First-principles data

Tl<sub>3</sub>VSe<sub>4</sub> (space group I-43m)
functional: r2SCAN + SOC
undoped carriers of each sign (900 K): 2.8e+16 per cm³

NaCl-type stannous sulfide
functional: HSE06 + SOC
undoped carriers of each sign (300 K): 1.3e+18 per cm³
undoped carriers of each sign (600 K): 1.2e+19 per cm³
undoped carriers of each sign (900 K): 3.1e+19 per cm³

Pt<sub>3</sub>Bi<sub>2</sub>Se<sub>2</sub> (space group I2<sub>1</sub>3)
functional: HSE06 + SOC
undoped carriers of each sign (300 K): 1.1e+21 per cm³
undoped carriers of each sign (600 K): 1.2e+21 per cm³
undoped carriers of each sign (900 K): 1.3e+21 per cm³

lanthanum copper oxytelluride (space group P4/nmm)
functional: r2SCAN + SOC
undoped carriers of each sign (600 K): 1.2e+14 per cm³
undoped carriers of each sign (900 K): 1.9e+16 per cm³

CaAgAs (space group P-62m)
functional: r2SCAN + SOC
remark: The undoped crystal's own electrons and holes change the coefficient by 10 μV/K or more up to 10¹⁸ per cm³ at 300 K, up to 10¹⁹ at 600 K and up to 10¹⁹ at 900 K, and the second set's often at heavier doping and lower temperature too. Those values hang on the gap, and on giving electrons and holes the same relaxation time. r2SCAN usually makes a gap too narrow. HSE06 gives these bands a gap of 0.07 eV
undoped carriers of each sign (300 K): 1.3e+18 per cm³
undoped carriers of each sign (600 K): 6e+18 per cm³
undoped carriers of each sign (900 K): 1.3e+19 per cm³

AgBiIn<sub>4</sub>S<sub>8</sub> (space group R3m)
functional: HSE06 + SOC
undoped carriers of each sign (600 K): 1e+17 per cm³
undoped carriers of each sign (900 K): 1.5e+18 per cm³

BeAlB (space group F-43m)
functional: HSE06 + SOC
undoped carriers of each sign (300 K): 2.1e+17 per cm³
undoped carriers of each sign (600 K): 5.8e+18 per cm³
undoped carriers of each sign (900 K): 2.2e+19 per cm³

Ca<sub>2</sub>GaGeN (space group P2<sub>1</sub>/m)
functional: HSE06 + SOC
undoped carriers of each sign (300 K): 6.4e+15 per cm³
undoped carriers of each sign (600 K): 1.1e+18 per cm³
undoped carriers of each sign (900 K): 7.9e+18 per cm³

Ag2SnGeS4 (space group Pmn21)
functional: r2SCAN + SOC
undoped carriers of each sign (900 K): 6.5e+15 per cm³

Hg5Se4S (space group R3m)
functional: HSE06 + SOC
undoped carriers of each sign (300 K): 1.2e+18 per cm³
undoped carriers of each sign (600 K): 4.3e+18 per cm³
undoped carriers of each sign (900 K): 9.5e+18 per cm³

Co3InSnS2 (space group R-3m)
functional: HSE06 + SOC
undoped carriers of each sign (600 K): 5.2e+17 per cm³
undoped carriers of each sign (900 K): 8.4e+18 per cm³

BaLaCuTeSe<sub>2</sub> (space group Cmcm)
functional: r2SCAN + SOC
remark: The undoped crystal's own electrons and holes change the coefficient by 10 μV/K or more up to 10¹⁸ per cm³ at 900 K, and the second set's often at heavier doping and lower temperature too. Those values hang on the gap, and on giving electrons and holes the same relaxation time. r2SCAN usually makes a gap too narrow. HSE06 gives these bands a gap of 1.56 eV
undoped carriers of each sign (600 K): 6.2e+14 per cm³
undoped carriers of each sign (900 K): 6.2e+16 per cm³

HgAsP (space group P3m1)
functional: r2SCAN + SOC
remark: The undoped crystal's own electrons and holes change the coefficient by 10 μV/K or more up to 10¹⁹ per cm³ at 600 K and up to 10¹⁹ at 900 K, and the second set's often at heavier doping and lower temperature too. Those values, of which some even have their sign reversed, hang on the gap, and on giving electrons and holes the same relaxation time. r2SCAN usually makes a gap too narrow. HSE06 gives these bands a gap of 0.61 eV
undoped carriers of each sign (300 K): 3.9e+15 per cm³
undoped carriers of each sign (600 K): 8.8e+17 per cm³
undoped carriers of each sign (900 K): 7.2e+18 per cm³

Sr<sub>4</sub>(CN<sub>2</sub>)N<sub>2</sub> (space group Pnma)
functional: r2SCAN + SOC
remark: The undoped crystal's own electrons and holes change the coefficient by 10 μV/K or more up to 10¹⁸ per cm³ at 900 K, and the second set's often at heavier doping and lower temperature too. Those values hang on the gap, and on giving electrons and holes the same relaxation time. r2SCAN usually makes a gap too narrow. HSE06 gives these bands a gap of 2.14 eV; The holes are so heavy that they may hop rather than move in bands, which the calculation assumes
undoped carriers of each sign (900 K): 2e+16 per cm³

YAgSe<sub>2</sub> (space group P-42<sub>1</sub>m)
functional: HSE06 + SOC
undoped carriers of each sign (900 K): 3.7e+14 per cm³

ScSe2 (space group C2/m)
functional: HSE06 + SOC
undoped carriers of each sign (900 K): 1.9e+15 per cm³

Sr<sub>3</sub>Ga<sub>2</sub>As<sub>4</sub> (space group C2/c)
functional: r2SCAN + SOC
undoped carriers of each sign (600 K): 1.2e+15 per cm³
undoped carriers of each sign (900 K): 9.7e+16 per cm³

BeCdSn2P4 (space group I-4)
functional: HSE06 + SOC
undoped carriers of each sign (900 K): 3.7e+15 per cm³

ordered PtSe<sub>0.5</sub>S<sub>1.5</sub> (space group C2/m)
functional: HSE06 + SOC
undoped carriers of each sign (900 K): 4.5e+16 per cm³

h-tungstia (space group P6/mmm)
functional: r2SCAN + SOC
remark: The undoped crystal's own electrons and holes change the coefficient by 10 μV/K or more up to 10¹⁸ per cm³ at 600 K and up to 10¹⁹ at 900 K, and the second set's often at heavier doping and lower temperature too. Those values, of which some even have their sign reversed, hang on the gap, and on giving electrons and holes the same relaxation time. r2SCAN usually makes a gap too narrow. HSE06 gives these bands a gap of 1.68 eV
undoped carriers of each sign (600 K): 3.3e+16 per cm³
undoped carriers of each sign (900 K): 1.2e+18 per cm³

Sr<sub>3</sub>Al<sub>2</sub>Ge<sub>4</sub> (space group C2/m)
functional: r2SCAN + SOC
remark: The undoped crystal's own electrons and holes change the coefficient by 10 μV/K or more up to 10¹⁹ per cm³ at 300 K, up to 10²⁰ at 600 K and up to 10²⁰ at 900 K, and the second set's often at heavier doping and lower temperature too. Those values, of which some even have their sign reversed, hang on the overlap, and on giving electrons and holes the same relaxation time. r2SCAN can close a real gap. HSE06 gives these bands no gap
undoped carriers of each sign (300 K): 1.4e+19 per cm³
undoped carriers of each sign (600 K): 3.2e+19 per cm³
undoped carriers of each sign (900 K): 6.3e+19 per cm³

Ag<sub>2</sub>MgGeTe<sub>4</sub> (space group I-42m)
functional: r2SCAN + SOC
remark: The undoped crystal's own electrons and holes change the coefficient by 10 μV/K or more up to 10¹⁸ per cm³ at 300 K, up to 10¹⁹ at 600 K and up to 10²⁰ at 900 K, and the second set's often at heavier doping and lower temperature too. Those values, of which some even have their sign reversed, hang on the gap, and on giving electrons and holes the same relaxation time. r2SCAN usually makes a gap too narrow. HSE06 gives these bands a gap of 0.60 eV
undoped carriers of each sign (300 K): 4.9e+16 per cm³
undoped carriers of each sign (600 K): 2.2e+18 per cm³
undoped carriers of each sign (900 K): 1.3e+19 per cm³

Ba2SrCaTe4 (space group P2/m)
functional: HSE06 + SOC
undoped carriers of each sign (900 K): 3.3e+14 per cm³

PdSnS (space group Pca21)
functional: HSE06 + SOC
undoped carriers of each sign (300 K): 2.1e+16 per cm³
undoped carriers of each sign (600 K): 2.4e+18 per cm³
undoped carriers of each sign (900 K): 1.6e+19 per cm³

ordered MoSe<sub>0.5</sub>S<sub>1.5</sub> (space group P-6m2)
functional: r2SCAN + SOC
remark: The undoped crystal's own electrons and holes change the coefficient by 10 μV/K or more up to 10¹⁹ per cm³ at 900 K, and the second set's often at heavier doping and lower temperature too. Those values hang on the gap, and on giving electrons and holes the same relaxation time. r2SCAN usually makes a gap too narrow
undoped carriers of each sign (600 K): 3.9e+16 per cm³
undoped carriers of each sign (900 K): 1.2e+18 per cm³

Ca2ZnPN (space group P21/m)
functional: HSE06 + SOC
undoped carriers of each sign (900 K): 4e+15 per cm³

Ag<sub>2</sub>CuAsO<sub>4</sub> (space group P1)
functional: r2SCAN + SOC
remark: The undoped crystal's own electrons and holes change the coefficient by 10 μV/K or more up to 10¹⁸ per cm³ at 300 K, up to 10²⁰ at 600 K and up to 10²¹ at 900 K, and the second set's often at heavier doping and lower temperature too. Those values, of which some even have their sign reversed, hang on the gap, and on giving electrons and holes the same relaxation time. r2SCAN usually makes a gap too narrow. HSE06 gives these bands a gap of 1.07 eV
undoped carriers of each sign (300 K): 2.7e+17 per cm³
undoped carriers of each sign (600 K): 1.4e+19 per cm³
undoped carriers of each sign (900 K): 6.4e+19 per cm³

Sr<sub>2</sub>SnTe<sub>3</sub> (space group Immm)
functional: r2SCAN + SOC
remark: The undoped crystal's own electrons and holes change the coefficient by 10 μV/K or more up to 10¹⁸ per cm³ at 900 K, and the second set's often at heavier doping and lower temperature too. Those values hang on the gap, and on giving electrons and holes the same relaxation time. r2SCAN usually makes a gap too narrow. HSE06 gives these bands a gap of 1.56 eV
undoped carriers of each sign (900 K): 5.8e+16 per cm³

PdSnSe<sub>3</sub> (space group C2/m)
functional: r2SCAN + SOC
remark: The undoped crystal's own electrons and holes change the coefficient by 10 μV/K or more up to 10¹⁹ per cm³ at 900 K, and the second set's often at heavier doping and lower temperature too. Those values hang on the gap, and on giving electrons and holes the same relaxation time. r2SCAN usually makes a gap too narrow. HSE06 gives these bands a gap of 1.42 eV
undoped carriers of each sign (600 K): 2e+16 per cm³
undoped carriers of each sign (900 K): 6.4e+17 per cm³

Li<sub>2</sub>AgSn<sub>2</sub> (space group I4<sub>1</sub>/amd)
functional: r2SCAN + SOC
remark: The undoped crystal's own electrons and holes change the coefficient by 10 μV/K or more up to 10²¹ per cm³ at 300 K, up to 10²¹ at 600 K and up to 10²¹ at 900 K, and the second set's often at heavier doping and lower temperature too. Those values hang on the overlap, and on giving electrons and holes the same relaxation time. r2SCAN can close a real gap
undoped carriers of each sign (300 K): 4.2e+21 per cm³
undoped carriers of each sign (600 K): 4.2e+21 per cm³
undoped carriers of each sign (900 K): 4.2e+21 per cm³

Au<sub>3</sub>NbTe<sub>4</sub> (space group P-43m)
functional: r2SCAN + SOC
remark: The undoped crystal's own electrons and holes change the coefficient by 10 μV/K or more up to 10¹⁸ per cm³ at 900 K, and the second set's often at heavier doping and lower temperature too. Those values hang on the gap, and on giving electrons and holes the same relaxation time. r2SCAN usually makes a gap too narrow. HSE06 gives these bands a gap of 1.46 eV
undoped carriers of each sign (600 K): 4.1e+15 per cm³
undoped carriers of each sign (900 K): 3.2e+17 per cm³

ordered Cd<sub>0.5</sub>Zn<sub>0.5</sub>SnAs<sub>2</sub> (space group I-4)
functional: HSE06 + SOC
undoped carriers of each sign (300 K): 2.4e+14 per cm³
undoped carriers of each sign (600 K): 6.2e+16 per cm³
undoped carriers of each sign (900 K): 5.5e+17 per cm³